Simulation summary

Within r²SCAN, Rb3BiSb2O6 (P-3m1, #164) is found to have a hole effective mass in the ab plane of 0.35 m_0 and a hole effective mass along the c axis of 0.56 m_0. YGe2NbO8 (I-4m2, #119) was studied in r²SCAN, where its avg. Bader charge (Y) equals 2.30 e, its avg. Bader charge (Ge) equals 2.46 e, its avg. Bader charge (Nb) equals 2.94 e and its avg. Bader charge (O) equals -1.27 e. LaRhIn (P-62m, #189) was studied in r²SCAN, where its modulus of rigidity (G) equals 25.2 GPa, its Young's modulus (Y) equals 69.1 GPa, its Poisson's ratio σ equals 0.37, its ρ equals 8.49 g/cm^3, its K equals 90.3 GPa and its universal anisotropy factor AU equals 0.76. Within r²SCAN, Pd5B (P2_1/c, #14) is found to have an elastic stiffness constant C46 of -2.3 GPa. Within r2SCAN+rVV10, CsPSeS2 (Immm, #71) is found to have a hole effective mass along a of 0.99 m_0, a hole effective mass along the c axis of 2.4 m_0 and a hole effective mass along the b axis of 5.1 m_0. Sc2HfVO6 (R3) was studied in r2SCAN+U, where its pressure coefficient of the band gap dE_g/dP equals -16.1 meV/GPa, its theoretical band gap volume deformation potential equals 2.91 eV, its theoretical direct band gap deformation potential ∂Eg,dir/∂ln V equals 2.55 eV, its fractional change in magnetic moment per fractional change in volume equals 0.17 and its K equals 180 GPa. ScZrZn6 (Amm2) was studied in r²SCAN (remark: metallic, and in good metals electrons carry most of the heat), where its B/G ratio equals 3.47, its longitudinal sound velocity equals 4.50 km s⁻¹, its shear sound velocity equals 2.06 km s⁻¹, its Debye velocity equals 2.32 km s⁻¹, its Debye temperature TD equals 274 K and its glass limit of κ_lat equals 0.75 W/m·K. Within r2SCAN+rVV10, Li3IBr2 (Imm2, #44) is found to have a closest Li–Br contact distance of 2.52 Å and a closest Li–I contact distance of 2.72 Å. MnNiRhGe (I-4m2, #119) was studied in r²SCAN, where its real dielectric function ε1(633 nm) equals 3.1 and its imaginary permittivity ε″ at 633 nm equals 18. Within r2SCAN+rVV10, Sc2Te3 (C2/m) is found to have an elastic stiffness constant C11 of 83.8 GPa, an elastic stiffness constant C12 of 20.8 GPa, an elastic stiffness constant C13 of 25.0 GPa, an elastic stiffness constant C22 of 83.9 GPa, an elastic stiffness constant C23 of 24.9 GPa and an elastic stiffness constant C33 of 74.4 GPa. C8H7IO2Ru (P-1, #2) was studied in r2SCAN+rVV10, where its E_hull equals 166 meV/atom, its atomization energy per atom equals 5.07 eV atom⁻¹, its ρ equals 2.58 g/cm^3 and its SOC-corrected formation energy equals -0.231 eV atom⁻¹. MgCoRhGe (F-43m, #216) was studied in r²SCAN (remark: metallic, and in good metals electrons carry most of the heat), where its B/G ratio equals 2.10, its longitudinal sound velocity equals 5.48 km s⁻¹, its shear sound velocity equals 2.96 km s⁻¹, its Debye velocity equals 3.30 km s⁻¹, its Debye temperature TD equals 415 K and its glass limit of κ_lat equals 1.1 W/m·K. K3La2PuS6 (C2/m) was studied in r2SCAN+rVV10, where its effective mass of electrons normal to the (100) plane equals 17 m_0 and its effective electron mass in the b direction equals 38 m_0. Ru3Ga2Ge (Cmmm, #65) was studied in r²SCAN, where its absolute value of eQV_zz/h at the germanium nucleus equals 11.7 MHz and its highest Ge NQR frequency equals 1.94 MHz. Within r²SCAN, CrRu3Ga2 (P4/mmm) is found to have a volume-specific absorption cross-section σ_abs/V of a small sphere in H₂O (400–700 nm) of 11 μm²/μm³ and a volume-specific absorption cross-section σ_abs/V of a small sphere in H₂O (700–1350 nm) of 4.7 μm²/μm³. Within r2SCAN+rVV10, RbTlTeSe4 (Cm, #8) is found to have an electron effective mass of 0.35 m_0. Within r2SCAN with spin–orbit coupling, K2Ag2HgCl6 (C2/m, #12) is found to have a spin splitting ΔEVB of 0.00 meV, a valence-band spin-splitting strength αv of 0.00 eV Å, a conduction band spin-splitting energy of 0.00 meV and a spin-splitting coefficient α for conduction electrons of 0.00 eV Å. Within r²SCAN, V5Mo4Cr (P4/mmm, #123) is found to have a volume-specific absorption cross-section σ_abs/V of a small sphere in H₂O (400–700 nm) of 9.7 μm²/μm³ and a volume-specific absorption cross-section σ_abs/V of a small sphere in H₂O (700–1350 nm) of 4.2 μm²/μm³. Within r²SCAN, Ba2Pt2InSn3 (Cm) is found to have an elastic stiffness constant C11 of 70.9 GPa, an elastic stiffness constant C12 of 37.4 GPa, an elastic stiffness constant C13 of 31.7 GPa, an elastic stiffness constant C22 of 111 GPa, an elastic stiffness constant C23 of 63.7 GPa and an elastic stiffness constant C33 of 93.2 GPa. Within r²SCAN, BaSrAu2 (P4/mmm) is found to have a mean interband ε″ (800–2500 nm) of 12. Within r²SCAN, Y3RuGa3Sn2 (P-62m, #189) is found to have a color coordinate L* of 76, an a* coordinate in CIELAB color space of -1, a CIELAB b* of -6 and a CIELAB chroma C* of 6. Within r2SCAN+rVV10, Rb2TbTmTe4 (P2/m, #10) is found to have a volume of 36 Å³ per atom. PrAl3Br12 (P3_121, #152) was studied in r2SCAN+rVV10, where its closest Al–Br contact distance equals 2.25 Å and its closest Pr–Br contact distance equals 2.97 Å. Within r²SCAN, nickel diarsenide (NiAs2) (Pbca, #61) is found to have a (ρλ)_max (worst transport axis) of 64.5 ×10⁻¹⁶ Ω m².